DFT results

crystal, symmetry, theory, remark, calculated extent of unoccupied surface states into the band gap [eV], calculated extent of occupied surface states into the band gap [eV], calculated total in-gap energy width of surface states [eV]
CaCu2O4, I41/a, a search for surface states (r2SCAN), may differ on a face or cut of like energy, 0.00, 0.09, 0.09
AgAsS2, "R-3, No. 148", a search for surface states (r2SCAN+rVV10), may differ on a face or cut of like energy, 0.00, 0.18, 0.18